| compound | symmetry | method | remark | ΔE_mix vs. P3̄m1 CaZn₂P₂ and P3̄m1 SrZn₂P₂ [meV/atom] |
|---|---|---|---|---|
| SrCaZn4P4 | C2/m | PBEsol+U | doubtful: it includes the strain energy of another functional's geometry | 5.680 |